pyrochlore Re2Cd2O7; revPBE; spin moment per Re atom 0.00 μ_B